Simulation summary

r²SCAN+rVV10 gives the P21/c monoclinic phase of HfO2 with Fe dopants at 12.5% of cation sites and charge-neutralizing O vacancies at 3.12% of sites (stress-free, one quasi-random Hf28Fe4O62 cell) (remark: not checked against measurements) a Hill bulk modulus, B_H of 206 GPa and an isotropic aggregate shear modulus, (G_V + G_R)/2 of 92 GPa.
B2GP-PLYP-D3(BJ)//ωB97X-D3(BJ) predicts that the F-loss channel forming GaHCl⁻ in DEA to gaseous GaHFCl (remark: not checked against measurements) has a thermodynamic threshold energy at 0 K of 3.55 eV.
r²SCAN+rVV10 gives the reaction Si-O + HCl → Si-Cl + H-O of one molecule with one Si-O bond in FSG (SiOF) with 7 at.% F (modeled as Si36F8O68) (at one 1.62 Å bond picked for a low product, with the attacked Si bonded to 1 F and 3 O, and the leaving O to 2 Si at an angle of 135° to the bond) (remark: the glass is a bond-switching model) a zero-point shift in the energy of the molecular precursor state at the bond (free gas and empty glass as reference) of 0.03 eV, a zero-point energy correction to the transition-state energy relative to the free gas and the empty glass of 0.01 eV and a ΔE_ZPE for the reaction (starting from the free gas and the empty glass) of 0.14 eV.
HSE06 predicts that interstitial H near the interface of HfO2/SiO2 on Si(110) (1.7 Å into the amorphous HfO2 from interface 3, the second interface of SiO2 with HfO2, bonded to 1 O at charge +1, bonded to 2 Hf at charge -1) (remark: one site in one model; this method missed its lab check) has an isotropic 1H hyperfine splitting constant of the atom bearing the most spin density, in the 0 charge state of 1408.2 MHz.
LDA predicts that wurtzite AlN alloyed with Sc at 37.5% of the cation sites (stress-free, one quasi-random Al30Sc18N48 cell) has a static dielectric tensor component ε_11 = ε_22 at constant strain (3 ∥ c) of 9.95 and an ε_∥(0) for E ∥ c at fixed strain of 14.28.
RPBE//rev-vdW-DF2 gives H2 adsorbed on Ru(0001) precovered with 5.9 I per nm² (1.02 nm² cell) (remark: the same calculation in rev-vdW-DF2 missed its lab check on clean surfaces) an adsorption energy (negative values indicate binding) of -0.19 eV.
r²SCAN+rVV10 predicts that one In atom on free-standing monolayer 1H-WSe2 with O in place of one Se of the upper face (where it lands from above, in a periodic sheet of 81 atoms) (remark: the spin state depends on the k-mesh) has a HOMO energy referenced to vacuum at the atom-bearing face of -3.55 eV and a lowest unoccupied level relative to vacuum on the atom side of -3.48 eV.
r2SCAN predicts that polar orthorhombic (Pca21) HfO2 with In on 6.25% of the cation sites and Ta on 6.25% of the cation sites (stress-free, one quasi-random Hf28In2Ta2O64 cell, uniform polarization reversal with oxygen crossing the cation planes, through Pbcm) (remark: not checked against measurements) has a ferroelectric switching energy barrier of 174.5 meV per formula unit, an energy of the switched state referenced to the as-built state, dopants staying on the same sites of 0.8 meV per formula unit and a half of the polarisation reversal 2P_s along the c-axis of 69.8 μC cm⁻².